First-principles data

orthorhombic PbZrO$_{3}$ (lead zirconate) (Pnma) was studied in vdW-DF-cx, where its E − E(Pm$\bar{3}$m) equals -35.74 meV/atom.

cubic lead titanate (optimization started from an orthorhombic Pmmm cell) was studied in rVV10, where its E − E(Pm$\bar{3}$m) equals 0.00 meV/atom.

Within DFT (PBEsol), orthorhombic PbHfO$_{3}$ (lead hafnate) (Amm2) is found to have an E − E(Pm$\bar{3}$m) of -28.37 meV/atom.

Within DFT (PBE), cubic strontium titanate (Pm$\bar{3}$m) (optimization started from an orthorhombic Pmmm cell) is found to have an E − E(Pm$\bar{3}$m) of 0.04 meV/atom.

Within rSCAN, tetragonal barium titanate (P4mm) (remark: doubtful: it includes the strain energy of another functional's geometry) is found to have an E − E(Pm$\bar{3}$m) of -1.34 meV/atom.

Sn (Pm-3m) (started as R-3m) was studied in WC (remark: doubtful: it includes the strain energy of another functional's geometry), where its E − E(Pm$\bar{3}$m) equals -13.58 meV/atom.

YAH (yttrium orthoaluminate) was studied in PW91 (remark: doubtful: it includes the strain energy of another functional's geometry), where its E − E(Pm$\bar{3}$m) equals -52.28 meV/atom.

Within DFT (PBEsol), orthorhombic LaAlO$_{3}$ (lanthanum aluminate) (Imma) is found to have an E − E(Pm$\bar{3}$m) of -5.38 meV/atom.

rhombohedral antimony was studied in SevenNet-0 (machine-learned potential), where its E − E(Pm$\bar{3}$m) equals -36.29 meV/atom.